First-principles data

PBEsol predicts that the W-decorated (0001) Σ7 twist GB in HCP Ru (areal solute density 0.75 atoms/nm²) (remark: the same calculation in r2SCAN missed its lab check) has a segregation energy from its most stable site in bulk Ru (negative if bound) (most stable site) of -0.17 eV.